Simulation summary

According to DFT-r2SCAN, the (210) surface of B1 Ni4 Si1 (P2₁/m) (spin polarization neglected) has a specific surface energy of 2.0 J m⁻².
At the DFT-PBEsol level, the (210) surface of Al1 Nb6 Sb1 (Pm3̄) shows a specific surface energy of 2.2 J m⁻².
According to r2SCAN+rVV10, the (011) surface of Cs2 Se2 Te1 (Cmc2₁) has a specific surface energy of 0.3 J m⁻².
At the r2SCAN+rVV10 level, the (101̄1) surface of Ba7 Bi8 O24 (R32) shows a specific surface energy of 0.8 J m⁻².
According to DFT-r2SCAN, the (101) surface of Cd1 Cu5 Se4 Sn2 Te4 (P4̄2m) has a specific surface energy of 0.4 J m⁻².
At the DFT-r2SCAN level, the (011) surface of K5 O1 (Pmmn) (remark: perhaps lowered by a distortion) shows a specific surface energy of 0.1 J m⁻².
According to DFT-r2SCAN, the (012) surface of As2 Cu1 Ga1 Ge1 P2 Si1 (P1) has a specific surface energy of 0.9 J m⁻².
According to DFT-PBEsol, the (331) surface of Ti1 W1 (Fd3̄m) has a specific surface energy of 2.7 J m⁻².
According to DFT-PBEsol, the (10-14) surface of YZnSn (P63/mmc) has a specific surface energy of 1.1 J m⁻².
According to r2SCAN+rVV10, the (101̄2) surface of Mo2 Tc1 (P3̄m1) has a specific surface energy of 3.2 J m⁻².
According to DFT-r2SCAN, the (001) surface of Mo3 N1 Nb1 (P4/nmm) has a specific surface energy of 1.4 J m⁻².
At the DFT-r2SCAN level, the (100) surface of germanium disulfide (GeS₂) (I4̄2d) shows a specific surface energy of 0.5 J m⁻².
According to r2SCAN+rVV10, the (100) surface of palladium dioxide (PdO₂) (Pnma) has a specific surface energy of 1.1 J m⁻².
At the DFT-r2SCAN level, the (011̄3) surface of bismuth pyrotitanate (Bi₂Ti₂O₇) (P3₂) (remark: perhaps lowered by a distortion) shows a specific surface energy of 0.8 J m⁻².
According to DFT-r2SCAN, the (101̄2) surface of Sn3 Ti3 V2 (P6₃/mcm) has a specific surface energy of 1.4 J m⁻².
At the DFT-r2SCAN level, the (010) surface of Ag1 Cl1 F3 H1 Sr3 (Imm2) shows a specific surface energy of 0.5 J m⁻².
According to DFT-r2SCAN, the (0001) surface of ScAsS (P3m1) has a specific surface energy of 0.0 J m⁻².
According to DFT-r2SCAN, the (110) surface of Zn2Ge3O8 (P4332) has a specific surface energy of 1.2 J m⁻².
According to DFT-r2SCAN, the (121) surface of Pt5Si3 (Pbam) (remark: perhaps lowered by a distortion) has a specific surface energy of 1.1 J m⁻².
At the r2SCAN+rVV10 level, the (11-1) surface of LiGeNbO5 (P21/c) shows a specific surface energy of 1.2 J m⁻².
At the r2SCAN+rVV10 level, the (100) surface of Au1 Ba2 P1 (I4₁/amd) shows a specific surface energy of 0.4 J m⁻².
At the r2SCAN+rVV10 level, the (101̄0) surface of C1 N2 O3 Si2 (R32) shows a specific surface energy of 1.4 J m⁻².
At the DFT-r2SCAN level, the (0001) surface of Sc1 Te2 Tl1 (R3̄m) (remark: may be polar) shows a specific surface energy of 0.6 J m⁻².
According to r2SCAN+rVV10, the (110) surface of O3 Se1 Si2 (Ima2) has a specific surface energy of 1.2 J m⁻².